DFT results

At the PBEsol level, L21 MnRu2Si shows a current-weighted MFP at room temperature of 3.9 nm and an abs((j_↑ − j_↓)/(j_↑ + j_↓)) of 0.0 %.